Calculated properties

Task: estimate the r2SCAN+rVV10 result for CsFeGaF$_6$(11$\bar{2}$0) surface [P312, no. 149] (d$_{slab}$ = 5.4 Å) (remark: doubtful: it includes the strain energy of another functional's geometry).
Answer: surface energy γ 0.43 J/m²